Calculated properties

| formula | space group | system | method | remark | result |
|---|---|---|---|---|---|
| monoclinic hafnium oxide | #14 | osmium incorporated on the hafnium sublattice, charge -3, spin 1/2, about C1 symmetry, nucleus: Hf with 7 O at 2.06 to 2.32 Å and 1 Os at 2.62 Å, 2.62 Å from the atom with the most spin | DD-PBE0 on HSE06 geometries | this charge is never the stable one | net spin on the atom (in its Voronoi cell) -0.029 electrons |
| N-terminated ε-TaN(10-11) surface with one N atom 4.8 Å below it replaced by Ta | - | relaxed Ta position: off-site | rev-vdW-DF2 | this method missed its lab check on pure metals; metastable, as a structure with a displaced host atom lies over 1 eV lower | substitution energy (Ta taken from solid Ta, N returned to gaseous NH3 minus 3/2 H2) 10.20 eV |
| Hf on Ta's site in amorphous Ta50Si20N30 | - | mean over sites | RPBE on r²SCAN geometries | not checked against measurements; a learned potential made the glass; sites were chosen for an easy hop of the host's atom | binding energy to a neighbouring Ta vacancy (positive if they attract) 0.26 eV; barrier to hop into a neighbouring Ta vacancy 1.37 eV; activation energy of the vacancy hop relative to Ta's own (barrier difference less binding) -0.61 eV |
| bare (111)-oriented silver surface | - | ordered monolayer of the phosphonic acid C11H25O4P (R-PO(OH)2 → RPO3H* + ½ H2, R = 11-hydroxyundecyl), Γ = 4.63 molecules nm⁻², 1/cell | r²SCAN+rVV10 on rev-vdW-DF2 geometries | this kind of calculation missed its lab check; such changes were mostly too negative | change in work function on coating -0.24 eV |
| argutite (germanium dioxide) | - | defect pair of a hydrogen interstitial defect and arsenic incorporated on the germanium sublattice, charge +1, spin 1/2, about C1 symmetry, nucleus: O with 2 Ge at 1.86 to 1.93 Å and 1 As at 1.91 Å, 1.91 Å from the atom with the most spin | HSE | this charge is never the stable one | principal ¹⁷O hyperfine value (smallest in size) -79.6 MHz; principal ¹⁷O hyperfine value (middle in size) -80.0 MHz; principal ¹⁷O hyperfine value (largest in size) -134 MHz; core-polarization part of the isotropic ¹⁷O hyperfine coupling 13.6 MHz |
| thermal ALD of tungsten on W(110) with W(CH3)6 as the precursor, followed by O2 and then CH3OH | - | doses: 10 Pa for 2 s then 100 Pa for 10 s then 100 Pa for 10 s, with 5 s purges | a mean-field microkinetic model on r²SCAN+rVV10//rev-vdW-DF2 (worse than guessing on published processes) | this model missed its lab check; the model has no sink for the precursor's carbon, so any that stays limits growth; saturation is unsure, as dense layers rebuild the surface; self-limited growth | net W growth per cycle (200 °C) 0.79 atoms/nm² |
| one Rh atom in Pd(100) (substitutional site, top surface layer) | - | - | r²SCAN+rVV10 on rescaled rev-vdW-DF2 geometries | the same calculation in rev-vdW-DF2 missed its lab check on pure metals | substitution energy (Rh taken from solid Rh, Pd returned to solid Pd) 0.67 eV; segregation energy (from the like site 3.9 Å deep, negative if this site is favored) 0.40 eV |
| Ir(hfac)(CO)2* → Ir(CF3C(O)CC(CF3)O)(CO)2* + H* on Ir(211) with 7.7 CO nm⁻² preadsorbed | - | 1.82 nm² cell, hfac: hexafluoroacetylacetonate | RPBE//rev-vdW-DF2 | it may split as it lands; the reactant is unbound in this method, so this means little | activation barrier from the adsorbed reactant 1.94 eV |
| clean m-ZrO2(-111) | - | surface Zr atom (bonded to 6 O, and to N of the adsorbate; 0.9 Å below the adsorbate-free surface's top heavy atom; one of 2 alike) beside intact adsorbed Sn(NMe2)4, at a coverage of 0.75/nm² | HSE06 ΔSCF on r²SCAN+rVV10 geometries | its lab check passed, but had no case like this; less sure, as electrons probably drifted into a level that the hole pulls down; less sure for a transition metal in a compound | core-level Zr 3d5/2 binding-energy shift (relative to the substrate's own line) -0.23 eV |
| reaction Al(EtCp)(CH3)2* → Al(EtCp)(CH3)* + CH3* on Al-terminated NiAl(100) | - | - | harmonic transition-state theory on RPBE//rev-vdW-DF2 | - | log10 of the reaction probability per collision from the gas (300 °C) -2.5 |
| Ti on Si's site near the interface of pseudomorphic Si0.75Ge0.25 on Si(001) | - | d = 2.1 Å from interface 1 into Si0.75Ge0.25, NN: 4 Si | HSE | one site in one model; shallow levels aren't counted | stable charge with the Fermi level at the VBM of Si0.75Ge0.25 0.00 e; stable charge with the Fermi level at the CBM of Si0.75Ge0.25 -1 e |
| co-substituted antipolar Pbca-HfO2 with Y at a cation fraction of 3.12% and H at an anion fraction of 1.56% | - | no applied stress, one SQS realization with cell contents Hf31YO63H | r²SCAN+rVV10 | - | mean Bader charge of Y 2.22 e; mean Bader charge of Hf 2.73 e; mean Bader charge of O -1.37 e; mean Bader charge of H -0.66 e |